DFT results

Sb_Mo point defect in suspended monolayer 2H-MoS₂ by rev-vdW-DF2 (remark: a lower bound, as the guest's own compounds aren't counted; not checked against measurements) => formation energy when neutral (Mo-rich, with Sb from solid Sb) 5.68 eV, formation energy when neutral (S-rich, with Sb from solid Sb) 3.01 eV
W-site Fe paired with a neighbouring Se vacancy in free-standing ML 2H-WSe₂ by r2SCAN+rVV10 (remark: not checked against measurements) => formation energy when neutral (from bcc Fe, bcc W and solid Se) 4.52 eV
vanadium atom replacing one tungsten atom in a freestanding 2H-phase WS₂ monolayer biaxially stretched by 2% by r2SCAN+rVV10 (remark: not checked against measurements) => formation energy when neutral (from bcc V and bcc W) -0.19 eV
Na_ad on free-standing ML 2H-MoSe₂ by rev-vdW-DF2 (remark: depends on the cell's size; not checked against measurements) => formation energy when neutral (from bcc Na) 0.02 eV
Ge_Mo point defect in suspended monolayer 2H-MoTe₂ by hybrid DFT (HSE06) (remark: not checked against measurements) => formation energy when neutral (from diamond-structure Ge and bcc Mo) 3.45 eV
free-standing hexagonal BN monolayer with one N atom replaced by CO by r2SCAN+rVV10 (remark: depends on the cell's size; a lower bound, as the guest's own compounds aren't counted; not checked against measurements) => formation energy when neutral (B-rich, with C from graphite and O from O2 gas) 0.45 eV, formation energy when neutral (N-rich, with C from graphite and O from O2 gas) 3.14 eV